Simulation summary

Within harmonic transition-state theory on optB88-vdW//rev-vdW-DF2, the MoSi2(110) surface step SiBrI2(a) → SiBrI(a) + I(a) (tetragonal phase, Mo/Si-terminated) (remark: the same calculation in rev-vdW-DF2 missed its lab check on barriers; further bonds break past the saddle) is found to have a 200 °C forward rate constant, log10(k/s⁻¹) of 11.3, a 300 °C forward rate constant, log10(k/s⁻¹) of 11.5, a 400 °C forward rate constant, log10(k/s⁻¹) of 11.6 and a log10 of the reverse reaction rate per site in s⁻¹ at unit coverages and 300 °C of 9.4. Rh(acac)(ads) + O(ads) → Rh(CH3C(O)CHC(CH2)O)(ads) + OH(ads) on Rh(100) (acac: acetylacetonate) was studied in harmonic transition-state theory on r2SCAN+rVV10//rev-vdW-DF2 (remark: the same calculation in rev-vdW-DF2 missed its lab check on barriers), where its lg(kf/s⁻¹) at 200 °C, site-normalised, unit coverages equals 1.2, its lg(kf/s⁻¹) at 300 °C, site-normalised, unit coverages equals 3.2, its lg(kf/s⁻¹) at 400 °C, site-normalised, unit coverages equals 4.7 and its log10 of the reverse reaction rate per site in s⁻¹ at unit coverages and 300 °C equals 0.1. the reaction Ru(EtCp)(dmpd)* → Ru(cyclo[C(CHCH3)CHCHCHCH])(dmpd)* + H* on Ru(0001) precovered with 7.5 CO per nm² (1.59 nm² cell, dmpd: 2,4-dimethylpentadienyl) was studied in harmonic transition-state theory on RPBE//rev-vdW-DF2 (remark: may be too fast, as any rise to the separated fragments isn't counted; the reactant is unbound in this method, so this means little), where its 200 °C forward rate constant, log10(k/s⁻¹) equals 9.2, its 300 °C forward rate constant, log10(k/s⁻¹) equals 10.0 and its 400 °C forward rate constant, log10(k/s⁻¹) equals 10.5. H transfer to the surface (SiHCl3* → SiCl3* + H*) on the Si-terminated NbSi2(10-12) slab with a preadsorbed F layer of 16.3 atoms nm⁻² (1.53 nm² cell) was studied in harmonic transition-state theory on RPBE//rev-vdW-DF2 (remark: the surface itself rearranges; the layer has a lower arrangement that the search missed; the barrier may be too high, as the path starts above the reactants' lowest state; the layer rearranges into a higher form than its reference, and a lower one may exist; may include a further rebuilding of the surface; may be too fast, as any rise to the separated fragments isn't counted; the reactant is unbound in this method, so this means little), where its 200 °C forward rate constant, log10(k/s⁻¹) equals -38.0, its 300 °C forward rate constant, log10(k/s⁻¹) equals -29.3 and its 400 °C forward rate constant, log10(k/s⁻¹) equals -23.2. the reaction Ni(CO)4* → Ni(CO)3* + CO* on Al/Ni-terminated NiAl(110) precovered with 5.3 CH3 per nm² (0.94 nm² cell) was studied in harmonic transition-state theory on RPBE//rev-vdW-DF2 (remark: may be too fast, as any rise to the separated fragments isn't counted; the reactant is unbound in this method, so this means little), where its 200 °C forward rate constant, log10(k/s⁻¹) equals 9.2, its 300 °C forward rate constant, log10(k/s⁻¹) equals 9.7 and its 400 °C forward rate constant, log10(k/s⁻¹) equals 10.1. Within harmonic transition-state theory on RPBE//rev-vdW-DF2, the reaction Zr(N(CH3)2)* + H* → Zr* + HN(CH3)2* on Al-terminated D023-ZrAl3(110) is found to have a lg(kf/s⁻¹) at 200 °C, site-normalised, unit coverages of -14.9, a lg(kf/s⁻¹) at 300 °C, site-normalised, unit coverages of -10.2, a lg(kf/s⁻¹) at 400 °C, site-normalised, unit coverages of -6.9 and a log10 of the reverse reaction rate per site in s⁻¹ at unit coverages and 300 °C of -1.5. the elementary step Mo(CO)6* → Mo(CO)5* + CO* on Mo(321) at an O precoverage of 10.8 nm⁻² (1.67 nm² cell) was studied in harmonic transition-state theory on optB88-vdW//rev-vdW-DF2 (remark: the same calculation in rev-vdW-DF2 missed its lab check on clean surfaces' barriers; an adsorbed state may be short-lived; the layer rearranges into a higher form than its reference, and a lower one may exist; may be too fast, as any rise to the separated fragments isn't counted), where its 200 °C forward rate constant, log10(k/s⁻¹) equals 3.1, its 300 °C forward rate constant, log10(k/s⁻¹) equals 4.1 and its 400 °C forward rate constant, log10(k/s⁻¹) equals 4.8. Within harmonic transition-state theory on rev-vdW-DF2, the reaction CH3OH* → CH3* + OH* on Ir(111) precovered with 1.9 (MeCp) per nm² (1.61 nm² cell) (remark: this method missed its lab check on clean surfaces' barriers) is found to have a 200 °C forward rate constant, log10(k/s⁻¹) of -7.7, a 300 °C forward rate constant, log10(k/s⁻¹) of -4.3, a 400 °C forward rate constant, log10(k/s⁻¹) of -1.9, a log10 of the reverse reaction rate per site in s⁻¹ at unit coverages and 300 °C of -6.6 and a decadic logarithm of the reactive sticking coefficient at 300 °C in the absence of blocking by the layer of -14.9. the reaction Zr(MeCp)2* + H* → Zr(MeCp)* + MeCpH* on Si-terminated ZrSi2(021) (axes c < a < b) (MeCpH: 1-methylcyclopentadiene) was studied in harmonic transition-state theory on rev-vdW-DF2 (remark: this method missed its lab check on barriers; the saddle is only one stage's, and another may be higher; DFT didn't follow the whole path), where its lg(kf/s⁻¹) at 200 °C, site-normalised, unit coverages equals -9.2, its lg(kf/s⁻¹) at 300 °C, site-normalised, unit coverages equals -5.2, its lg(kf/s⁻¹) at 400 °C, site-normalised, unit coverages equals -2.4 and its log10 of the reverse reaction rate per site in s⁻¹ at unit coverages and 300 °C equals -5.5. the reaction SiH3N(CH3)2* → N(CH3)2* + SiH3* on Si-terminated NiSi2(111) precovered with 15.6 Ni per nm² (1.15 nm² cell) was studied in harmonic transition-state theory on RPBE//rev-vdW-DF2 (remark: may be too fast, as any rise to the separated fragments isn't counted), where its 200 °C forward rate constant, log10(k/s⁻¹) equals 1.6, its 300 °C forward rate constant, log10(k/s⁻¹) equals 3.6, its 400 °C forward rate constant, log10(k/s⁻¹) equals 5.0 and its log10 of the reaction probability per gas-surface collision at 300 °C equals -6.3. the reaction Al(CH3CH(CH2)CH3)(MeCp)* → Al(CH3CH(CH2)CH3)* + (MeCp)* on Al/Sc-terminated Al3Sc(111) was studied in harmonic transition-state theory on RPBE//rev-vdW-DF2 (remark: no saddle, as the path falls straight to the products), where its 200 °C forward rate constant, log10(k/s⁻¹) equals 9.6, its 300 °C forward rate constant, log10(k/s⁻¹) equals 10.0, its 400 °C forward rate constant, log10(k/s⁻¹) equals 10.3 and its log10 of the reverse reaction rate per site in s⁻¹ at unit coverages and 300 °C equals 2.5. the reaction Cu(P(CH3)3)(Cp)* → Cu(P(CH3)3)* + (Cp)* on Al-terminated θ-CuAl2(001) precovered with 21.9 Cu per nm² (1.83 nm² cell) was studied in harmonic transition-state theory on RPBE//rev-vdW-DF2 (remark: an adsorbate's ring lies on the surface, and has nearly left its metal; it may split as it lands; the layer has a lower arrangement that the search missed; the saddle has no imaginary mode on a rigid slab; the layer is metastable; may be too fast, as any rise to the separated fragments isn't counted), where its 200 °C forward rate constant, log10(k/s⁻¹) equals 12.1, its 300 °C forward rate constant, log10(k/s⁻¹) equals 12.1 and its 400 °C forward rate constant, log10(k/s⁻¹) equals 12.2. Ir(CO)* → Ir* + CO* on the Al/Ir-terminated IrAl(110) surface with 6.8 Al(CH3) nm⁻² preadsorbed (1.02 nm² cell) was studied in harmonic transition-state theory on RPBE//rev-vdW-DF2 (remark: the barrier may be too high, as the path starts above the reactants' lowest state), where its 200 °C forward rate constant, log10(k/s⁻¹) equals -22.2, its 300 °C forward rate constant, log10(k/s⁻¹) equals -16.1 and its 400 °C forward rate constant, log10(k/s⁻¹) equals -11.9. the reaction AlH(CH3)2* → AlH(CH3)* + CH3* on Al-terminated γ-TiAl(110) precovered with 4.4 N(CH3)2 per nm² (1.37 nm² cell) was studied in harmonic transition-state theory on RPBE//rev-vdW-DF2 (remark: the layer rearranges into a higher form than its reference, and a lower one may exist; an adsorbed state may be short-lived; only an estimate, as no saddle converged; further bonds break past the saddle; the reactant is unbound in this method, so this means little), where its 200 °C forward rate constant, log10(k/s⁻¹) equals 6.4, its 300 °C forward rate constant, log10(k/s⁻¹) equals 7.4 and its 400 °C forward rate constant, log10(k/s⁻¹) equals 8.1. CH3N(CH2)CH3(ads) → CH3N(CH2)CH2(ads) + H(ads) on Al/Cu-terminated η2-CuAl(001) in the b < c < a axis setting was studied in harmonic transition-state theory on rev-vdW-DF2 (remark: this method missed its lab check on barriers), where its 200 °C forward rate constant, log10(k/s⁻¹) equals -0.8, its 300 °C forward rate constant, log10(k/s⁻¹) equals 1.6, its 400 °C forward rate constant, log10(k/s⁻¹) equals 3.3 and its log10 of the reverse reaction rate per site in s⁻¹ at unit coverages and 300 °C equals 0.7. Within harmonic transition-state theory on RPBE//rev-vdW-DF2, the reaction Ti(N(CH3)2)3(Cp)* → Ti(cyclo[CCHCHCHCH])(N(CH3)2)3* + H* on Si-terminated C54-TiSi2(111) precovered with 7.7 CH3 per nm² (1.82 nm² cell) (remark: the surface itself rearranges; an adsorbed state may be short-lived; the barrier may be too high, as the path starts above the reactants' lowest state; the layer rearranges into a higher form than its reference, and a lower one may exist; may be too fast, as any rise to the separated fragments isn't counted; the reactant is unbound in this method, so this means little) is found to have a 200 °C forward rate constant, log10(k/s⁻¹) of -44.3, a 300 °C forward rate constant, log10(k/s⁻¹) of -34.8 and a 400 °C forward rate constant, log10(k/s⁻¹) of -28.0.